We ran PBEsol on a substitutional Sb impurity at the Ta site in La1 O12 Ta4 (Im-3m) (1 in every 8 substituted) and found that its DOS within ~0.4 eV of E_F is 0.382 states/eV per atom.
When VMnIr2 (P4/mmm) is calculated with PBEsol (remark: doubtful), the DOS within ~0.4 eV of E_F is 0.838 states/eV per atom, the near-E_F spin polarization is -25.48 % and the largest atomic spin magnetic moment is 2.080 μ_B.
We ran r2SCAN on a substitutional Sr impurity at the Ba site in Al2 Ba1 Mg5 (Immm) (12.5% Sr-doped) and found that its DOS within ~0.4 eV of E_F is 0.390 states/eV per atom.
We ran HSE06 on a neutral As-on-Au antisite defect in As1 Au1 C2 Ti4 (P-6m2) (32 atoms per supercell) and found that its DOS within ~0.4 eV of E_F is 0.475 states/eV per atom.
When Nb substituting for Zr in Zr3O (R-3c) (1 in 24) is calculated with mBEEF, the DOS within ~0.4 eV of E_F is 0.572 states/eV per atom.
When Ir1 Nb8 (Fmmm) is calculated with HSE12s, the DOS within ~0.4 eV of E_F is 0.764 states/eV per atom.
When a neutral In-site vacancy (site 5 of 5) in In12 Sc1 Sr3 (P4/mmm) (32 atoms per supercell) is calculated with HSE06, the DOS within ~0.4 eV of E_F is 0.449 states/eV per atom.
We ran r2SCAN on a neutral Ni-on-Al antisite defect (9-fold site) in Al5 La3 Ni1 (P31m) (27 atoms per supercell) and found that its DOS within ~0.4 eV of E_F is 0.584 states/eV per atom.